First-principles data

TiC-gated stack of 2.1-nm-thick HfO$_2$ on 0.5-nm-thick SiO$_2$ with 3 N at the second atomic plane and with 3 of the O-plane sites and 4 of the contact-plane sites left empty by Tsu-Esaki tunnelling with the PBEsol/HSE06 barrier and PBEsol band mass → decimal logarithm of the gate-oxide leakage current density -5.04 A/cm²